Simulation summary

Compound & Symmetry & Theory & Result \\
\hline
C4H6Ag2F6O7S2 & P-1 & r²SCAN+rVV10 & shear modulus 6.7 GPa; Young's modulus 17.9 GPa; Poisson ratio 0.34; density 3.10 g/cm³; hydrostatic bulk modulus 18.0 GPa; universal anisotropy index 1.8 \\
NaLaMgH6 & P3 & r²SCAN & mean Bader charge (Na) 0.85 e; mean Bader charge (La) 1.83 e; mean Bader charge (Mg) 1.66 e; mean Bader charge (H) -0.72 e \\
BaAsS3 & Pna2_1 & r²SCAN+rVV10 & density 3.90 g/cm³ \\
Zn5Rb2As4 & Cmcm & r²SCAN+SOC & valence spin splitting 0.00 meV; valence spin splitting coefficient α 0.00 eV Å; conduction spin splitting 0.00 meV; conduction spin splitting coefficient α 0.00 eV Å \\
FeNaCs2F6 & Fm-3m & r²SCAN+SOC & magnetic anisotropy constant -0.027 MJ/m³; magnetic anisotropy energy -0.028 meV per magnetic atom \\
Al5Ni2La4 & P2/m & r²SCAN & reflectance (450 nm) 52 %; reflectance (550 nm) 56 %; reflectance (633 nm) 58 %; reflectance (650 nm) 58 % \\
Rb2LiAlH6 & P-3m1 & r²SCAN & distance to the next valence band 0.26 eV \\
Pt5Ba2B4 & C2/m & r²SCAN & interband ε2 (0.5 eV) 42; interband ε2 (0.75 eV) 21; interband ε2 (1 eV) 19; interband ε2 (1.25 eV) 20; interband ε2 (1.5 eV) 18; interband ε2 (2 eV) 15 \\